Simulation summary

tantalum atom replacing aluminum at the Σ3 [1-10](111) symmetric tilt grain boundary in RhAl of CsCl type, one impurity atom per 0.61 nm²
functional: PBEsol
remark: not checked against measurements
solute segregation energy to the energetically preferred site from a substitutional site in bulk RhAl (negative if bound): -0.41 eV